Calculated properties

formula; space group; method; result
FeCsO2; P213; PBEsol; "mass density 5.09 g/cm³; ΔE vs. competing phases -106 meV per atom"
ScAl2N3; Immm; r2SCAN; "mass density 4.16 g/cm³; ΔE vs. competing phases 235 meV per atom; cohesive energy 5.84 eV/atom"
Zr5HgN4; R-3m; revTPSS; "mass density 8.41 g/cm³; DOS(E_F) 0.54 per eV per atom"
MgBa3Si2O8; P-3; r2SCAN; "mass density 5.18 g/cm³; ΔE vs. competing phases 4 meV per atom; cohesive energy 6.05 eV/atom"
PaCu3Se4; P-43m; r2SCAN; "mass density 6.07 g/cm³; ΔE vs. competing phases 264 meV per atom; cohesive energy 4.02 eV/atom"
Zn13K2S14; P-4m2; r2SCAN; "mass density 3.90 g/cm³; ΔE vs. competing phases 43 meV per atom; cohesive energy 3.13 eV/atom"
CuMn3; P4/nmm; r2SCAN; "mass density 6.80 g/cm³; ΔE vs. competing phases 67 meV per atom; cohesive energy 3.42 eV/atom; DOS(E_F) 0.63 per eV per atom"
ordered NiGa0.5Al0.5; P-6m2; r2SCAN; "mass density 6.44 g/cm³; ΔE vs. competing phases 81 meV per atom; cohesive energy 4.39 eV/atom; DOS(E_F) 0.36 per eV per atom"